First-principles data

crystal, space group, theory, result
TaNbAl, "I4mm, No. 107", PBEsol, elastic stiffness constant C13 116.5 GPa; elastic stiffness constant C33 247.9 GPa; elastic stiffness constant C44 56.03 GPa; isotropically averaged Drude plasma energy 4.021 eV; intraband plasma frequency ωp (E ∥ ab) 3.748 eV; intraband plasma frequency ωp (E ∥ c) 4.516 eV
InPd5As, P4/mmm, HSE06, lowest zone-center optical phonon frequency (negative if imaginary) 83.92 1/cm